First-principles data

r2SCAN+rVV10 on rev-vdW-DF2 geometries gives an ordered monolayer of the phosphonic acid C11H23O3P (R-PO(OH)2 → RPO3H* + ½ H2, R = undec-10-enyl) on clean Ir(111) (packing density 4.49 molecules/nm², 2 per supercell) (remark: not checked against measurements) a work function of the bare surface of 5.64 eV.

optB88-vdW on rev-vdW-DF2 geometries gives an ordered monolayer of the amine C18H39N (R-NH2 → RNH2*, R = octadecyl) on clean β-Mo<sub>2</sub>N (001) surface (packing density 3.69 molecules/nm², 2 per supercell) (remark: not checked against measurements; r2SCAN+rVV10's magnetism here may be an artefact; noisy by about 0.05 eV) a work function of the bare surface of 4.15 eV.

rev-vdW-DF2 gives an ordered monolayer of the amine C6H7N (R-NH2 → RNH2*, R = phenyl) on bare θ-TaN(0001), ending in Ta (4.48 molecules per nm², 2 per cell) (remark: not checked against measurements) a work function of the bare surface of 5.28 eV.

r2SCAN+rVV10 on rev-vdW-DF2 geometries predicts that an ordered monolayer of the alcohol C4H10O (R-OH → RO* + H*, R = butyl, H* on a surface anion) on clean RuO<sub>2</sub>(110) (packing density 3.4 molecules/nm², 2 per supercell) (remark: not checked against measurements; r2SCAN+rVV10's magnetism here may be an artefact) has a work function of the bare surface of 5.62 eV.

optB88-vdW on rev-vdW-DF2 geometries predicts that an ordered monolayer of the phosphonic acid C10H6F17O3P (R-PO(OH)2 → RPO3* + H2, R = 1H,1H,2H,2H-perfluorodecyl) on bare Co(0001) (3.81 molecules per nm², 2 per cell) (remark: not checked against measurements; noisy by about 0.05 eV) has a work function of the bare surface of 5.24 eV.

r2SCAN+rVV10 on rev-vdW-DF2 geometries predicts that an ordered monolayer of the carboxylic acid C8H8O2 (R-COOH → RCOO* + ½ H2, R = benzyl) on clean Mo(110) (packing density 4.77 molecules/nm², 2 per supercell) (remark: not checked against measurements) has a work function of the bare surface of 4.75 eV.

optB88-vdW on rev-vdW-DF2 geometries predicts that an ordered monolayer of the thiol C6H6S (R-SH → RS* + ½ H2, R = phenyl) on bare Cu(110) (3.19 molecules per nm², 2 per cell) (remark: not checked against measurements; noisy by about 0.05 eV) has a work function of the bare surface of 4.75 eV.

optB88-vdW on rev-vdW-DF2 geometries predicts that an ordered monolayer of the phosphonic acid C4H11O3P (R-PO(OH)2 → RPO3H* + ½ H2, R = butyl) on clean RuAl(110) (packing density 3.99 molecules/nm², 1 per supercell) (remark: not checked against measurements; r2SCAN+rVV10's magnetism here may be an artefact; noisy by about 0.05 eV) has a work function of the bare surface of 4.91 eV.